## barium yttrium gallium telluride Ba2YGaTe5 (space group Cmc21, #36)
r2SCAN+rVV10 results
E_coh: 4.26 eV atom⁻¹